According to DFT-PBEsol, TiPdSi (space group #189) has a shear sound speed (polycrystalline) of 3.558 km s⁻¹ and an elastic Debye temperature θ<sub>D</sub> of 484.6 K.